{"compound": "rutile TiO2", "space_group": "P42/mnm", "system": "Pt on Ti's site, charge +2, spin 1, about C1 symmetry, nucleus: Ti with 6 O at 1.81 to 2.14 Å, 2.14 Å from the atom with the most spin, mean of 2 alike", "method": "DD-PBE0 on HSE06 geometries", "remark": "not checked against measurements", "⁴⁷Ti quadrupolar coupling constant [MHz]": -21.8}